First-principles data

| Compound | Symmetry | Case | Theory | Result |
|---|---|---|---|---|
| NaPr2OsO6 | P21/c | - | r²SCAN | mean on-site force constant Φii of Na 97 N/m; mean on-site force constant Φii of Pr 192 N/m; mean on-site force constant Φii of Os 639 N/m; mean on-site force constant Φii of O 186 N/m |
| inverse perovskite Sr3GeO | Pnma | at T = 300 K | r²SCAN+rVV10 | phonon frequency at which cumulative κ_lat reaches 50% of the total 50 cm-1; phonon frequency at which cumulative κ_lat reaches 90% of the total 204 cm-1 |